DFT results

Within DFT (PBE), a neutral missing titanium atom in rutile O$_2$Ti (in the oxygen-rich limit, using a cell of 24 atoms) is found to have an E$_f$ of 5.30 eV. PdSi (P4/nmm) was studied in r2SCAN meta-GGA, where its density of states N(E) averaged over approximately E$_F$ ± 0.2 eV equals 0.234 states/eV per atom and its mean Fermi velocity ⟨v$_F$⟩ equals 7.466 10⁵ m/s. the MoN$_3$W$_2$(010) surface (No. 8) (thickness t = 5.7 Å) was studied in DFT (PBE), where its γ$_{surf}$ equals 1.73 J m-2. Li substituting for Si (next to 1 C) in Si7C (P-43m) (1 in 28) was studied in DFT (PBE), where its density of states N(E) averaged over approximately E$_F$ ± 0.4 eV equals 0.188 states/eV per atom. A neutral missing nickel atom in Co$_2$NiSi$_6$ (No. 12) (36-atom supercell, referenced to the pure elements) was studied in DFT (PBE), where its E$_f$ equals 2.39 eV. The (10$\bar{1}$0) face of lonsdaleite (C) (d$_{slab}$ = 6.5 Å, hydrogen termination) was studied in r²SCAN+D4, where its ionization potential equals 3.28 eV. FeSe$_4$Ta (No. 8) was studied in PBE+D3(BJ), where its heat of formation equals -0.56 eV per atom. Within DFT (PBEsol), Cd4SSeTe2(010) (Cm) (8.8 Å slab) is found to have an average nearest-neighbor distance of 2.593 Å, a distance between the top and bottom atomic planes of the slab of 7.529 Å and a shortest interatomic distance of 2.470 Å. Within DFT (PBEsol), neutral antisite zirconium on the hafnium sublattice in ordered Hf$_{0.5}$Zr$_{0.5}$N (No. 141) (32-atom supercell) is found to have a density of states N(E) averaged over approximately E$_F$ ± 0.4 eV of 0.310 states/eV per atom. Within r2SCAN meta-GGA, substitutional yttrium on the strontium site in cubic Laves phase Pt$_2$Sr (1 in every 8 substituted) is found to have a substitution energy E$_{sub}$ of -0.54 eV. Within DFT (PBE), substitutional antimony on the selenium site (site 6 of 7) in a sheet of ordered PtSe$_{1.75}$Te$_{0.25}$ (Sb doping level: 14.3%) (remark: doubtful) is found to have an electron work function of 5.32 eV. Within PET-OMat-S (machine-learned potential), CrB-type YbSi (Cmcm) is found to have a V/N of 20.6 Å³ per atom. Within DFT (PBE), the (110) surface of LuNbO4 (I41/amd) (7.6 Å film) is found to have an ionization potential of 7.21 eV. Within PBE+D3(BJ), substitutional arsenic on the sulfur site (next to 3 W) in S$_2$Se$_2$VW (No. 156) (As doping level: 25%) is found to have a lattice parameter along the a axis of 3.213 Å, a unit-cell edge length c of 12.20 Å, a mean dopant–neighbour distance over the 3 closest atoms of 2.584 Å and a relative change in volume per atom of -0.012 %. Within DFT (PBE), substitutional arsenic on the tellurium site in a sheet of PtSe$_3$TeTi (As doping level: 12.5%) (remark: doubtful) is found to have an electron work function of 4.49 eV. Within rev-vdW-DF2, S substituting for N (site 5 of 6) in AlBN2 (Cm) (1 in 18) (remark: doubtful) is found to have a net μ$_{spin}$ per cell of 0.404 Bohr magnetons and a largest single-site spin moment (m$_{max}$) of 0.037 Bohr magnetons. the InO$_3$Sc(0001) surface (No. 148) (thickness t = 9.6 Å) was studied in DFT (PBEsol), where its ionization potential equals 6.49 eV. Al$_2$Ga$_2$GePd (No. 160) was studied in PET-OMat-S (machine-learned potential), where its C$_{44}$ equals 16.84 GPa. SnGe3 (R3m) was studied in DFT (PBEsol), where its lattice parameter along the a axis equals 4.175 Å and its unit-cell edge length c equals 20.48 Å. Within DFT (PBE), the (110) surface of RhPd (P4/mmm) (9.6 Å film) is found to have an electron work function of 5.09 eV. Ba$_2$O$_6$SnZr (No. 225) was studied in optB88-vdW (remark: doubtful), where its polycrystalline shear modulus in the Voigt-Reuss-Hill approximation equals 94.89 GPa, its Young's modulus (Voigt–Reuss–Hill average) equals 235.9 GPa, its Poisson's ratio ν$_H$ in the Hill approximation equals 0.243, its polycrystalline P-wave velocity equals 6.541 km/s, its polycrystalline shear wave velocity equals 3.812 km/s and its Debye temperature Θ$_D$ from the average sound velocity equals 513.2 K. Within rev-vdW-DF2, ordered GeS$_{0.5}$Se$_{0.5}$ (No. 26) is found to have a V/N of 22.1 Å³ per atom. AlN$_5$Sc$_3$Y (No. 8) was studied in DFT-LDA, where its lattice parameter along the a axis equals 10.39 Å, its cell parameter along the b axis equals 3.131 Å, its unit-cell edge length c equals 7.744 Å, its density ρ equals 4.804 g cm⁻³, its average nearest-neighbor distance equals 2.144 Å and its mean nearest-neighbour (NN) distance of aluminum for a coordination number of 6 equals 2.171 Å. Within PBE+D3(BJ), the ordered Al$_{0.5}$Ga$_{0.5}$As(11$\bar{2}$0) surface (No. 156) (thickness t = 12.0 Å) is found to have an electron affinity χ of 3.89 eV. Within DFT (PBE), the CHfNTi(11$\bar{2}$0) surface (No. 160) (thickness t = 9.4 Å) is found to have an electron work function of 2.98 eV. Within DFT (PBE), CdHgSeTe (R3m) (remark: doubtful: it includes the strain energy of another functional's geometry) is found to have a heat of formation of -0.34 eV per atom. Within DFT (PBEsol), InMo$_3$Te$_3$ (No. 176) (remark: without LO-TO splitting) is found to have a highest-frequency Γ mode without LO–TO splitting of 272 cm⁻¹. the ordered MnP$_{0.5}$As$_{0.5}$(010) surface (No. 26) (thickness t = 11.8 Å) was studied in DFT (PBEsol), where its electron work function equals 3.78 eV. Within DFT (PBE), the B27 SiTi(001) surface (thickness t = 9.9 Å) (remark: doubtful: it includes the strain energy of another functional's geometry) is found to have a γ$_{surf}$ of 2.39 J m-2. Substitutional arsenic on the tellurium site in a sheet of ordered AlTe$_{0.5}$Se$_{0.5}$ (1 in every 9 substituted) was studied in DFT (PBE) (remark: doubtful), where its ionization potential equals 5.18 eV. Within DFT (PBEsol), L12 TiPd3 (Pm-3m) is found to have a density of states N(E) averaged over approximately E$_F$ ± 0.4 eV of 0.361 states/eV per atom. Within PET-OMAD-S (machine-learned potential), a neutral missing tellurium atom (site 1 of 3) in MoSe$_5$Te$_3$W$_3$ (No. 156) (36-atom supercell, referenced to the pure elements) (remark: doubtful: it includes the strain energy of another functional's geometry) is found to have an E$_f$ of 2.27 eV.